NbTiSc2O7 (Cm) was studied in r²SCAN, where its mean distance d_avg of the 5 nearest atoms from the Ti site equals 1.950 Å.